First-principles data

Ti$_{5}$SnGa$_{2}$O$_{2}$ in Amm2
functional: PBEsol
density of states within about 0.2 eV of the Fermi level: 0.540 states/eV per atom

Ta$_{3}$Co$_{5}$ in Cmmm, -2.4% axial strain in the [010] direction
functional: PBEsol
density of states within about 0.2 eV of the Fermi level: 0.922 states/eV per atom
energy relative to the unstrained cell: 5.060 meV/atom
uniaxial stress, positive in tension: -5.211 GPa

NbCrN in P4/nmm, +1% axial strain in the [110] direction
functional: PBEsol
density of states within about 0.2 eV of the Fermi level: 0.391 states/eV per atom
energy relative to the unstrained cell: 2.114 meV/atom
uniaxial stress, positive in tension: 6.371 GPa

Au$_{2}$CuBi in P4/mmm
functional: PBEsol
density of states within about 0.2 eV of the Fermi level: 0.295 states/eV per atom
mean Fermi velocity: 8.480 10⁵ m/s

TaZr4W5 in P4/mmm, on the lattice of TaNb4W5
functional: LDA
density of states within about 0.2 eV of the Fermi level: 1.287 states/eV per atom

ZrNbP2 in P-6m2, at 5 GPa
functional: LDA
density of states within about 0.2 eV of the Fermi level: 0.607 states/eV per atom
mean Fermi velocity: 3.695 10⁵ m/s

AlB2-type TaB2 in P6/mmm, +3.6% shear strain between [0001] and [11-20]
functional: PBEsol
density of states within about 0.2 eV of the Fermi level: 0.323 states/eV per atom
mean Fermi velocity: 8.804 10⁵ m/s
energy relative to the unstrained cell: 8.565 meV/atom
shear stress: 8.342 GPa

ScInCS in P2/m
functional: HSE06
density of states within about 0.2 eV of the Fermi level: 0.069 states/eV per atom

Y$_{2}$IrZn in P4/mmm
functional: HSE06
density of states within about 0.2 eV of the Fermi level: 0.529 states/eV per atom
elastic constant C11: 73.58 GPa
elastic constant C12: 119.6 GPa
elastic constant C13: 60.56 GPa
elastic constant C33: 90.99 GPa
elastic constant C44: 47.90 GPa

Ni$_{2}$Pd$_{2}$Si in Cmmm
functional: PBEsol
density of states within about 0.2 eV of the Fermi level: 0.671 states/eV per atom

rock-salt scandium nitride in Fm$\bar{3}$m, (110) biaxial strain, ε = +0.75%
functional: PBEsol
density of states within about 0.2 eV of the Fermi level: 0.029 states/eV per atom
energy relative to the unstrained cell: 1.887 meV/atom
mean in-plane stress, positive in tension: 3.592 GPa

LaLi$_{3}$Al$_{2}$ in P6/mmm
functional: PBEsol
remark: doubtful: the cells may differ in a second way, such as a distortion that only some of them made, so their differences needn't come from the stated change
density of states within about 0.2 eV of the Fermi level: 0.720 states/eV per atom

LaYLiAl in P4mm
functional: BLYP
density of states within about 0.2 eV of the Fermi level: 0.701 states/eV per atom
mean Fermi velocity: 2.631 10⁵ m/s

PtInSi in P4/nmm, +0.75% axial strain in the [110] direction
functional: vdW-DF2
density of states within about 0.2 eV of the Fermi level: 0.334 states/eV per atom

Co$_{4}$Ga in I4/m, (001) biaxial strain, ε = -2.4%
functional: PBEsol
density of states within about 0.2 eV of the Fermi level: 1.317 states/eV per atom
spin polarisation near the Fermi level: -64.38 %
largest spin moment on one atom: 1.311 μB
magnetocrystalline anisotropy (positive for an easy axis): 0.136 meV/atom
magnetocrystalline anisotropy per volume (positive for an easy axis): 2.043 MJ/m³
orbital moment of the most magnetic element: 0.068 μB

lanthanum dicarbide in Fm$\bar{3}$m, cell parameters taken from LaN$_{2}$
functional: HSEsol
density of states within about 0.2 eV of the Fermi level: 0.669 states/eV per atom
mean Fermi velocity: 6.792 10⁵ m/s

Ni$_{2}$AuAl in F$\bar{4}$3m, cell parameters taken from Ni$_{2}$AuSn
functional: PBEsol
density of states within about 0.2 eV of the Fermi level: 0.723 states/eV per atom
mean Fermi velocity: 4.676 10⁵ m/s
largest spin moment on one atom: 0.000 μB

NbCoSe2 in P-4m2, +2.4% biaxial strain in the (001) plane
functional: HSE06
density of states within about 0.2 eV of the Fermi level: 0.338 states/eV per atom
spin polarisation near the Fermi level: 35.68 %
largest spin moment on one atom: 1.873 μB

WRu4 in I4/m, on the lattice of WAl4
functional: PBEsol
density of states within about 0.2 eV of the Fermi level: 1.218 states/eV per atom
elastic constant C11: 166.9 GPa
elastic constant C12: -56.26 GPa
elastic constant C13: 267.9 GPa
elastic constant C33: 326.9 GPa
elastic constant C44: 167.5 GPa

CaCu$_{4}$In in F$\bar{4}$3m, under 2 GPa pressure
functional: HSE06
density of states within about 0.2 eV of the Fermi level: 0.326 states/eV per atom

Mg3Cu3P4 in P-43m, on the lattice of Mg3Cu3As4
functional: r²SCAN+D3(BJ)
density of states within about 0.2 eV of the Fermi level: 0.565 states/eV per atom

CaCuO$_{2}$ in P2$_{1}$/m, under 2 GPa pressure
functional: AM05
density of states within about 0.2 eV of the Fermi level: 0.257 states/eV per atom

nickel disulfide in P6$_{3}$mc
functional: HSE06+D3(BJ)
density of states within about 0.2 eV of the Fermi level: 0.213 states/eV per atom

Co$_{6}$CAs$_{2}$ in P$\bar{3}$1m, under 10 GPa pressure
functional: HSE03
density of states within about 0.2 eV of the Fermi level: 0.409 states/eV per atom
spin polarisation near the Fermi level: -25.87 %
largest spin moment on one atom: 1.683 μB

CrV$_{3}$P$_{4}$ in Pm
functional: r2SCAN
density of states within about 0.2 eV of the Fermi level: 0.516 states/eV per atom

RbCu$_{4}$Bi$_{3}$ in P4/mmm
functional: r²SCAN+D3(BJ)
remark: doubtful
density of states within about 0.2 eV of the Fermi level: 0.260 states/eV per atom

Cd$_{2}$TeCl$_{2}$ in P$\bar{3}$m1
functional: rev-vdW-DF2
density of states within about 0.2 eV of the Fermi level: 0.086 states/eV per atom
shear modulus (Hill average): 13.69 GPa
Young's modulus (Hill average): 35.44 GPa
elastic constant C11: 60.86 GPa
elastic constant C12: 26.59 GPa
elastic constant C13: 17.99 GPa

CdMgSTe in I$\bar{4}$m2
functional: optB86b-vdW
density of states within about 0.2 eV of the Fermi level: 0.117 states/eV per atom

MoCr$_{4}$Al in F$\bar{4}$3m
functional: MS1
density of states within about 0.2 eV of the Fermi level: 0.517 states/eV per atom

CeCoSi$_{2}$ in Cmcm
functional: PBEsol
density of states within about 0.2 eV of the Fermi level: 0.877 states/eV per atom

Al$_{3}$Cu$_{4}$ in I4/mmm, +1% axial strain in the [001] direction
functional: AM05
density of states within about 0.2 eV of the Fermi level: 0.194 states/eV per atom

Ti4Ga2S in C2/m, on the lattice of Zr4Ga2S
functional: r2SCAN
density of states within about 0.2 eV of the Fermi level: 0.950 states/eV per atom